Relaxed structures from a DFT study of Mn at the (20-21)[1-210] symmetric tilt grain boundary in hcp Ru

They can include metastable forms and reference structures, such as a clean host or a free molecule. Learned potentials proposed many of the starting structures, and made any amorphous part.

A periodic cell (MnRu131, net moment 3.1 μB), relaxed in r2SCAN with the first 18 atoms held:
132
Lattice="8.1123 0 0 -4.0562 8.8405 0 0 0 25.0707" pbc="T T T"
Ru 1.352 1.648 0
Ru 4.056 1.648 0
Ru 6.76 1.648 0
Ru -1.352 8.221 0
Ru 1.352 8.221 0
Ru 4.056 8.221 0
Ru -1.352 4.112 1.175
Ru 1.352 4.112 1.175
Ru 4.056 4.112 1.175
Ru -2.704 6.351 1.331
Ru 0 6.351 1.331
Ru 2.704 6.351 1.331
Ru -2.704 6.351 23.74
Ru 0 6.351 23.74
Ru 2.704 6.351 23.74
Ru -1.352 4.112 23.895
Ru 1.352 4.112 23.895
Ru 4.056 4.112 23.895
Ru 1.349 0.003 2.204
Ru 4.053 0.002 2.204
Ru 6.757 0.002 2.205
Ru 0 2.246 2.367
Ru 2.704 2.247 2.366
Ru 5.408 2.246 2.365
Ru -0.001 4.712 3.388
Ru 2.701 4.712 3.388
Ru 5.408 4.712 3.388
Ru -1.353 6.992 3.518
Ru 1.351 6.992 3.518
Ru 4.055 6.991 3.519
Ru -0.003 0.61 4.481
Ru 2.701 0.61 4.481
Ru 5.405 0.611 4.48
Ru 1.352 2.861 4.658
Ru 4.056 2.862 4.659
Ru 6.76 2.861 4.658
Ru -1.357 5.349 5.613
Ru 1.349 5.349 5.613
Ru 4.052 5.349 5.614
Ru -2.705 7.607 5.804
Ru 0.001 7.608 5.802
Ru 2.705 7.607 5.803
Ru 1.348 1.226 6.728
Ru 4.052 1.227 6.728
Ru 6.756 1.226 6.728
Ru 0.001 3.484 6.916
Ru 2.705 3.488 6.916
Ru 5.409 3.487 6.916
Ru -2.702 5.976 7.879
Ru -0.003 5.971 7.877
Ru 2.696 5.976 7.879
Ru -1.352 8.228 8.049
Ru 1.351 8.228 8.05
Ru 4.056 8.225 8.052
Ru -0.004 1.834 9.017
Ru 2.701 1.848 9.011
Ru 5.403 1.848 9.011
Ru -1.354 4.11 9.142
Ru 1.35 4.11 9.142
Ru 4.054 4.12 9.151
Ru -1.362 6.581 10.142
Ru 1.355 6.581 10.143
Ru 4.053 6.585 10.17
Ru 4.055 -0.001 10.326
Ru -2.699 8.827 10.333
Ru 2.698 8.826 10.332
Ru 1.349 2.48 11.201
Ru 4.05 2.477 11.207
Ru 6.752 2.48 11.201
Ru -0.002 4.708 11.381
Ru 2.698 4.725 11.357
Ru 5.41 4.725 11.357
Ru -0.001 0.618 12.536
Ru 2.679 0.636 12.536
Ru 5.429 0.637 12.536
Ru -2.714 7.188 12.535
Mn -0.006 7.155 12.535
Ru 2.705 7.189 12.534
Ru -0.001 4.711 13.692
Ru 2.699 4.728 13.715
Ru 5.411 4.728 13.715
Ru 1.352 2.481 13.869
Ru 4.053 2.478 13.863
Ru 6.755 2.481 13.868
Ru 4.056 0 14.745
Ru -2.7 8.828 14.738
Ru 2.697 8.828 14.738
Ru -1.361 6.583 14.93
Ru 1.357 6.583 14.929
Ru 4.055 6.587 14.902
Ru -1.353 4.111 15.929
Ru 1.351 4.111 15.929
Ru 4.055 4.12 15.92
Ru -0.002 1.834 16.053
Ru 2.703 1.849 16.059
Ru 5.405 1.849 16.059
Ru -1.352 8.229 17.022
Ru 1.35 8.229 17.022
Ru 4.056 8.226 17.02
Ru -2.701 5.977 17.192
Ru -0.002 5.973 17.194
Ru 2.697 5.978 17.192
Ru 0.001 3.485 18.155
Ru 2.705 3.489 18.155
Ru 5.409 3.488 18.155
Ru 1.349 1.227 18.342
Ru 4.053 1.228 18.343
Ru 6.758 1.227 18.342
Ru -2.705 7.608 19.267
Ru 0 7.609 19.269
Ru 2.705 7.609 19.268
Ru -1.356 5.35 19.457
Ru 1.351 5.35 19.457
Ru 4.053 5.35 19.456
Ru 1.353 2.861 20.413
Ru 4.057 2.862 20.412
Ru 6.76 2.861 20.413
Ru -0.001 0.611 20.59
Ru 2.703 0.611 20.59
Ru 5.407 0.611 20.59
Ru -1.353 6.993 21.553
Ru 1.351 6.993 21.553
Ru 4.055 6.992 21.552
Ru -0.001 4.713 21.683
Ru 2.702 4.713 21.682
Ru 5.409 4.713 21.682
Ru -0.001 2.247 22.704
Ru 2.703 2.247 22.705
Ru 5.407 2.247 22.705
Ru 1.35 0.003 22.866
Ru 4.054 0.002 22.867
Ru 6.758 0.003 22.867

A slab (MnRu131, net moment 2 μB), relaxed in r2SCAN with the first 18 atoms held:
132
Lattice="8.1123 0 0 -4.0562 8.8405 0 0 0 36.81" pbc="T T F"
Ru -2.703 6.355 17.641
Ru 0.001 6.355 17.641
Ru 2.705 6.355 17.641
Ru -1.351 4.115 17.792
Ru 1.353 4.115 17.792
Ru 4.057 4.115 17.792
Ru 1.353 1.653 18.969
Ru 4.057 1.653 18.969
Ru 6.761 1.653 18.969
Ru -1.351 8.226 18.97
Ru 1.353 8.226 18.97
Ru 4.057 8.226 18.97
Ru -1.351 4.113 20.148
Ru 1.353 4.113 20.148
Ru 4.057 4.113 20.148
Ru -2.703 6.352 20.296
Ru 0.001 6.352 20.296
Ru 2.705 6.352 20.296
Ru 0.001 0.596 6.502
Ru 2.705 0.596 6.502
Ru 5.409 0.596 6.502
Ru -2.706 7.224 6.694
Ru -0.001 7.224 6.694
Ru 2.703 7.224 6.694
Ru 0.002 4.715 7.568
Ru 2.706 4.715 7.568
Ru 5.411 4.714 7.568
Ru 1.355 2.493 7.722
Ru 4.06 2.493 7.722
Ru 6.764 2.493 7.722
Ru -2.704 8.826 8.64
Ru 0 8.826 8.64
Ru 2.704 8.826 8.64
Ru -1.353 6.585 8.838
Ru 1.351 6.585 8.838
Ru 4.055 6.585 8.838
Ru -1.351 4.136 9.763
Ru 1.353 4.136 9.763
Ru 4.057 4.136 9.763
Ru 0 1.866 9.946
Ru 2.704 1.866 9.946
Ru 5.409 1.866 9.946
Ru -1.351 8.227 10.924
Ru 1.353 8.227 10.924
Ru 4.057 8.227 10.924
Ru -2.704 5.962 11.106
Ru 0 5.962 11.106
Ru 2.704 5.962 11.106
Ru 0.002 3.489 12.049
Ru 2.706 3.489 12.049
Ru 5.41 3.489 12.049
Ru 1.351 1.235 12.228
Ru 4.055 1.235 12.228
Ru 6.759 1.235 12.228
Ru -2.703 7.613 13.176
Ru 0.001 7.614 13.176
Ru 2.705 7.613 13.176
Ru -1.354 5.352 13.356
Ru 1.35 5.352 13.356
Ru 4.054 5.352 13.356
Ru 1.353 2.867 14.298
Ru 4.057 2.867 14.298
Ru 6.761 2.867 14.298
Ru 0 0.617 14.487
Ru 2.704 0.617 14.487
Ru 5.408 0.617 14.487
Ru -1.352 6.998 15.449
Ru 1.352 6.998 15.449
Ru 4.056 6.998 15.449
Ru 0.001 4.715 15.583
Ru 2.705 4.715 15.584
Ru 5.409 4.715 15.584
Ru 0 2.251 16.598
Ru 2.705 2.251 16.598
Ru 5.408 2.251 16.598
Ru 1.351 0.007 16.763
Ru 4.055 0.007 16.763
Ru 6.759 0.007 16.763
Ru 1.351 0.005 21.171
Ru 4.055 0.005 21.17
Ru 6.76 0.005 21.171
Ru 2.704 2.25 21.343
Ru 5.408 2.25 21.343
Ru 0 2.25 21.343
Ru 0.001 4.718 22.356
Ru 2.705 4.72 22.359
Ru 5.408 4.72 22.359
Ru -1.352 6.997 22.49
Ru 1.353 6.997 22.49
Ru 4.056 6.997 22.49
Ru -0.001 0.611 23.449
Ru 2.705 0.612 23.453
Ru 5.407 0.612 23.453
Ru 1.356 2.864 23.624
Ru 4.057 2.865 23.629
Ru 6.759 2.864 23.624
Ru 4.054 5.345 24.589
Ru -1.355 5.353 24.585
Ru 1.351 5.353 24.585
Ru -2.704 7.605 24.767
Ru 0.001 7.604 24.769
Ru 2.706 7.605 24.768
Ru 1.35 1.23 25.693
Ru 4.055 1.23 25.698
Ru 6.761 1.23 25.693
Ru 0 3.499 25.876
Ru 2.699 3.5 25.892
Ru 5.414 3.5 25.892
Ru -2.7 5.972 26.875
Ru 0 5.967 26.88
Ru 2.699 5.972 26.875
Ru -1.351 8.245 27.032
Ru 1.352 8.245 27.033
Ru 4.056 8.247 27.043
Ru -0.001 1.86 27.948
Ru 2.697 1.85 27.966
Ru 5.414 1.849 27.966
Ru -1.339 4.085 28.144
Ru 1.339 4.085 28.143
Ru 4.057 4.077 28.177
Ru -1.359 6.614 29.086
Ru 1.359 6.614 29.087
Ru 4.055 6.615 29.087
Ru -2.699 8.829 29.237
Ru 0.002 8.813 29.231
Ru 2.703 8.829 29.237
Ru 4.055 2.444 30.132
Ru 1.292 2.493 30.122
Ru 6.815 2.494 30.122
Ru 2.736 4.663 30.295
Ru 5.377 4.666 30.296
Mn 0.001 4.803 30.442

A slab (MnRu131, net moment 1.9 μB), relaxed in r2SCAN with the first 18 atoms held:
132
Lattice="8.1123 0 0 -4.0562 8.8405 0 0 0 36.81" pbc="T T F"
Ru -2.703 6.355 17.641
Ru 0.001 6.355 17.641
Ru 2.705 6.355 17.641
Ru -1.351 4.115 17.792
Ru 1.353 4.115 17.792
Ru 4.057 4.115 17.792
Ru 1.353 1.653 18.969
Ru 4.057 1.653 18.969
Ru 6.761 1.653 18.969
Ru -1.351 8.226 18.97
Ru 1.353 8.226 18.97
Ru 4.057 8.226 18.97
Ru -1.351 4.113 20.148
Ru 1.353 4.113 20.148
Ru 4.057 4.113 20.148
Ru -2.703 6.352 20.296
Ru 0.001 6.352 20.296
Ru 2.705 6.352 20.296
Ru 0.001 0.595 6.501
Ru 2.704 0.595 6.501
Ru 5.409 0.595 6.499
Ru -2.706 7.222 6.692
Ru 0.001 7.223 6.694
Ru 2.7 7.223 6.694
Ru 0.003 4.714 7.569
Ru 2.706 4.714 7.569
Ru 5.411 4.713 7.569
Ru 1.355 2.493 7.722
Ru 4.059 2.494 7.723
Ru 6.764 2.494 7.723
Ru -2.704 8.824 8.64
Ru 0 8.825 8.64
Ru 2.704 8.825 8.64
Ru -1.353 6.584 8.839
Ru 1.351 6.585 8.839
Ru 4.055 6.584 8.839
Ru -1.351 4.135 9.764
Ru 1.353 4.135 9.764
Ru 4.057 4.135 9.764
Ru 0 1.865 9.946
Ru 2.704 1.865 9.946
Ru 5.409 1.865 9.946
Ru -1.351 8.227 10.924
Ru 1.353 8.227 10.924
Ru 4.057 8.227 10.924
Ru -2.704 5.962 11.106
Ru 0 5.961 11.106
Ru 2.705 5.961 11.106
Ru 0.002 3.489 12.049
Ru 2.706 3.489 12.049
Ru 5.41 3.489 12.049
Ru 1.351 1.235 12.228
Ru 4.055 1.235 12.228
Ru 6.759 1.235 12.228
Ru -2.703 7.613 13.176
Ru 0.001 7.613 13.176
Ru 2.705 7.613 13.176
Ru -1.354 5.352 13.357
Ru 1.35 5.352 13.357
Ru 4.054 5.352 13.357
Ru 1.353 2.866 14.298
Ru 4.057 2.866 14.298
Ru 6.761 2.866 14.298
Ru 0 0.616 14.487
Ru 2.704 0.616 14.487
Ru 5.408 0.617 14.487
Ru -1.352 6.998 15.449
Ru 1.352 6.998 15.449
Ru 4.056 6.998 15.449
Ru 0.001 4.714 15.583
Ru 2.705 4.714 15.583
Ru 5.409 4.715 15.583
Ru 0.001 2.251 16.598
Ru 2.704 2.251 16.598
Ru 5.409 2.251 16.598
Ru 1.351 0.008 16.762
Ru 4.055 0.007 16.762
Ru 6.76 0.007 16.762
Ru 1.351 0.004 21.171
Ru 4.053 0.005 21.173
Ru 6.762 0.005 21.172
Ru 0 2.249 21.341
Ru 2.704 2.249 21.341
Ru 5.408 2.248 21.344
Ru 0.001 4.718 22.356
Ru 2.704 4.718 22.356
Ru 5.409 4.715 22.355
Ru -1.352 6.997 22.49
Ru 1.352 6.999 22.49
Ru 4.056 6.997 22.491
Ru -0.002 0.611 23.448
Ru 2.705 0.611 23.449
Ru 5.407 0.613 23.454
Ru 1.353 2.862 23.623
Ru 4.057 2.862 23.629
Ru 6.761 2.862 23.63
Ru -1.353 5.352 24.587
Ru 1.35 5.35 24.585
Ru 4.054 5.352 24.587
Ru -2.703 7.606 24.763
Ru 0.001 7.609 24.77
Ru 2.705 7.609 24.77
Ru 1.351 1.231 25.703
Ru 4.047 1.235 25.705
Ru 6.768 1.235 25.705
Ru 0.002 3.496 25.877
Ru 2.702 3.496 25.876
Ru 5.409 3.495 25.875
Ru -2.704 5.963 26.864
Ru 0.002 5.97 26.868
Ru 2.702 5.97 26.868
Ru -1.35 8.227 27.045
Ru 1.353 8.236 27.043
Ru 4.055 8.227 27.045
Ru -0.003 1.854 27.952
Ru 2.705 1.856 27.951
Ru 5.406 1.852 27.964
Ru -1.345 4.093 28.161
Ru 1.352 4.108 28.184
Ru 4.048 4.093 28.161
Ru -1.348 6.593 29.097
Ru 1.354 6.586 29.091
Ru 4.056 6.593 29.097
Ru -2.702 8.789 29.225
Ru -0.01 8.832 29.234
Ru 2.716 8.83 29.234
Ru 4.076 2.489 30.111
Ru 6.738 2.488 30.11
Mn 1.351 2.357 30.312
Ru -0.013 4.711 30.291
Ru 2.718 4.71 30.291
Ru 5.408 4.698 30.308

A slab (MnRu131, net moment 2 μB), relaxed in r2SCAN with the first 18 atoms held:
132
Lattice="8.1123 0 0 -4.0562 8.8405 0 0 0 36.81" pbc="T T F"
Ru -2.703 6.355 17.641
Ru 0.001 6.355 17.641
Ru 2.705 6.355 17.641
Ru -1.351 4.115 17.792
Ru 1.353 4.115 17.792
Ru 4.057 4.115 17.792
Ru 1.353 1.653 18.969
Ru 4.057 1.653 18.969
Ru 6.761 1.653 18.969
Ru -1.351 8.226 18.97
Ru 1.353 8.226 18.97
Ru 4.057 8.226 18.97
Ru -1.351 4.113 20.148
Ru 1.353 4.113 20.148
Ru 4.057 4.113 20.148
Ru -2.703 6.352 20.296
Ru 0.001 6.352 20.296
Ru 2.705 6.352 20.296
Ru 0 0.592 6.498
Ru 2.692 0.604 6.517
Ru 5.421 0.603 6.518
Mn 0 7.088 6.493
Ru -2.725 7.223 6.697
Ru 2.724 7.223 6.695
Ru 0.002 4.679 7.583
Ru 2.694 4.723 7.573
Ru 5.42 4.721 7.572
Ru 1.356 2.483 7.715
Ru 4.058 2.478 7.72
Ru 6.76 2.484 7.715
Ru -2.696 8.824 8.648
Ru 0 8.839 8.624
Ru 2.697 8.825 8.648
Ru 4.055 6.581 8.842
Ru -1.356 6.584 8.854
Ru 1.354 6.586 8.855
Ru -1.354 4.119 9.764
Ru 1.355 4.119 9.764
Ru 4.057 4.128 9.766
Ru 0 1.857 9.949
Ru 2.707 1.864 9.944
Ru 5.406 1.864 9.945
Ru -1.349 8.229 10.928
Ru 1.35 8.228 10.928
Ru 4.057 8.228 10.929
Ru -2.696 5.967 11.096
Ru 0 5.962 11.098
Ru 2.697 5.967 11.096
Ru 2.706 3.494 12.046
Ru 5.409 3.494 12.046
Ru 0.002 3.49 12.053
Ru 1.352 1.236 12.227
Ru 4.055 1.235 12.23
Ru 6.758 1.236 12.227
Ru -2.703 7.612 13.173
Ru 0.001 7.612 13.178
Ru 2.705 7.612 13.173
Ru -1.356 5.351 13.359
Ru 1.352 5.351 13.359
Ru 4.054 5.352 13.355
Ru 1.353 2.866 14.3
Ru 4.057 2.868 14.3
Ru 6.761 2.867 14.299
Ru 0 0.615 14.488
Ru 2.705 0.616 14.487
Ru 5.408 0.616 14.487
Ru 4.056 6.997 15.448
Ru -1.352 6.998 15.45
Ru 1.351 6.998 15.45
Ru 0.001 4.715 15.583
Ru 2.703 4.715 15.582
Ru 5.411 4.715 15.582
Ru 0 2.25 16.598
Ru 2.705 2.251 16.599
Ru 5.408 2.251 16.599
Ru 1.351 0.008 16.762
Ru 4.055 0.007 16.763
Ru 6.76 0.008 16.762
Ru 1.351 0.005 21.171
Ru 4.055 0.005 21.171
Ru 6.759 0.005 21.171
Ru 0 2.25 21.343
Ru 2.704 2.249 21.343
Ru 5.408 2.249 21.343
Ru 0.001 4.718 22.356
Ru 2.705 4.718 22.356
Ru 5.409 4.718 22.356
Ru -1.352 6.997 22.492
Ru 1.352 6.997 22.492
Ru 4.056 6.997 22.491
Ru -0.001 0.612 23.451
Ru 2.704 0.612 23.451
Ru 5.408 0.612 23.451
Ru 1.353 2.864 23.625
Ru 4.057 2.864 23.626
Ru 6.761 2.864 23.625
Ru -1.353 5.35 24.587
Ru 1.351 5.35 24.587
Ru 4.055 5.35 24.586
Ru -2.703 7.605 24.767
Ru 0.001 7.605 24.767
Ru 2.706 7.605 24.767
Ru 1.351 1.231 25.696
Ru 4.055 1.231 25.696
Ru 6.76 1.231 25.695
Ru 0 3.496 25.881
Ru 2.705 3.496 25.881
Ru 5.409 3.496 25.88
Ru -2.704 5.972 26.867
Ru 0 5.972 26.867
Ru 2.704 5.972 26.867
Ru -1.351 8.243 27.044
Ru 1.353 8.244 27.045
Ru 4.057 8.244 27.044
Ru -0.001 1.856 27.967
Ru 2.703 1.855 27.967
Ru 5.407 1.856 27.967
Ru -1.352 4.096 28.168
Ru 1.352 4.095 28.168
Ru 4.056 4.096 28.168
Ru -1.348 6.605 29.089
Ru 1.356 6.603 29.09
Ru 4.06 6.605 29.089
Ru -2.702 8.824 29.237
Ru 0.003 8.825 29.237
Ru 2.706 8.825 29.237
Ru 1.35 2.489 30.115
Ru 4.056 2.49 30.113
Ru 6.756 2.49 30.113
Ru 0.001 4.703 30.306
Ru 2.704 4.703 30.306
Ru 5.409 4.703 30.307

A slab (MnRu131, net moment 2 μB), relaxed in r2SCAN with the first 18 atoms held:
132
Lattice="8.1123 0 0 -4.0562 8.8405 0 0 0 36.81" pbc="T T F"
Ru -2.703 6.355 17.641
Ru 0.001 6.355 17.641
Ru 2.705 6.355 17.641
Ru -1.351 4.115 17.792
Ru 1.353 4.115 17.792
Ru 4.057 4.115 17.792
Ru 1.353 1.653 18.969
Ru 4.057 1.653 18.969
Ru 6.761 1.653 18.969
Ru -1.351 8.226 18.97
Ru 1.353 8.226 18.97
Ru 4.057 8.226 18.97
Ru -1.351 4.113 20.148
Ru 1.353 4.113 20.148
Ru 4.057 4.113 20.148
Ru -2.703 6.352 20.296
Ru 0.001 6.352 20.296
Ru 2.705 6.352 20.296
Ru 0.001 0.595 6.501
Ru 2.704 0.595 6.501
Ru 5.409 0.595 6.499
Ru -2.706 7.222 6.691
Ru 0.001 7.223 6.694
Ru 2.7 7.223 6.694
Ru 0.003 4.714 7.569
Ru 2.706 4.714 7.569
Ru 5.411 4.713 7.569
Ru 1.355 2.493 7.722
Ru 4.059 2.494 7.723
Ru 6.764 2.494 7.723
Ru -2.704 8.824 8.64
Ru 0 8.825 8.64
Ru 2.704 8.825 8.64
Ru -1.353 6.584 8.839
Ru 1.351 6.585 8.839
Ru 4.055 6.584 8.839
Ru -1.351 4.135 9.764
Ru 1.353 4.135 9.764
Ru 4.057 4.135 9.764
Ru 0 1.865 9.946
Ru 2.704 1.865 9.946
Ru 5.409 1.865 9.946
Ru -1.351 8.227 10.924
Ru 1.353 8.227 10.924
Ru 4.057 8.227 10.924
Ru -2.704 5.962 11.106
Ru 0 5.961 11.106
Ru 2.705 5.961 11.106
Ru 0.002 3.489 12.049
Ru 2.706 3.489 12.049
Ru 5.41 3.489 12.049
Ru 1.351 1.235 12.228
Ru 4.055 1.235 12.228
Ru 6.76 1.235 12.228
Ru -2.703 7.613 13.176
Ru 0.001 7.613 13.177
Ru 2.705 7.613 13.176
Ru -1.354 5.352 13.356
Ru 1.35 5.352 13.356
Ru 4.054 5.352 13.356
Ru 1.353 2.867 14.298
Ru 4.057 2.867 14.298
Ru 6.761 2.867 14.298
Ru 0 0.617 14.487
Ru 2.704 0.617 14.487
Ru 5.408 0.617 14.487
Ru -1.352 6.998 15.449
Ru 1.352 6.998 15.449
Ru 4.056 6.998 15.449
Ru 0.001 4.715 15.584
Ru 2.705 4.715 15.584
Ru 5.409 4.715 15.584
Ru 0 2.252 16.598
Ru 2.705 2.251 16.598
Ru 5.409 2.251 16.598
Ru 1.351 0.008 16.763
Ru 4.055 0.007 16.763
Ru 6.759 0.008 16.763
Ru 1.35 0.005 21.173
Ru 4.055 0.005 21.171
Ru 6.76 0.005 21.173
Ru 0 2.25 21.341
Ru 2.704 2.249 21.343
Ru 5.408 2.249 21.342
Ru 0 4.718 22.356
Ru 2.705 4.719 22.358
Ru 5.408 4.719 22.359
Ru -1.355 6.998 22.489
Ru 1.355 6.998 22.489
Ru 4.056 6.999 22.492
Ru -0.001 0.609 23.454
Ru 2.703 0.613 23.451
Ru 5.408 0.613 23.451
Ru 1.354 2.865 23.626
Ru 4.057 2.862 23.626
Ru 6.761 2.865 23.626
Ru -1.353 5.349 24.584
Ru 1.351 5.349 24.583
Ru 4.055 5.349 24.587
Ru -2.699 7.609 24.78
Ru 0.001 7.607 24.767
Ru 2.702 7.609 24.78
Ru 1.35 1.233 25.695
Ru 4.055 1.228 25.699
Ru 6.76 1.232 25.695
Ru 0 3.492 25.879
Ru 2.704 3.496 25.881
Ru 5.409 3.496 25.88
Ru -2.701 5.966 26.869
Ru 0 5.981 26.861
Ru 2.701 5.966 26.868
Ru -1.344 8.239 27.019
Ru 1.345 8.239 27.019
Ru 4.056 8.235 27.053
Ru 2.71 1.848 27.972
Ru 5.399 1.848 27.972
Ru -0.001 1.865 27.96
Ru -1.346 4.089 28.164
Ru 1.345 4.09 28.164
Ru 4.056 4.083 28.165
Ru -1.347 6.575 29.082
Ru 1.351 6.574 29.082
Ru 4.058 6.588 29.087
Ru -2.722 8.817 29.238
Ru 2.726 8.817 29.238
Mn 0.002 8.816 29.379
Ru 1.347 2.481 30.11
Ru 4.054 2.521 30.123
Ru 6.763 2.48 30.11
Ru 0 4.701 30.31
Ru 2.696 4.705 30.315
Ru 5.418 4.703 30.314
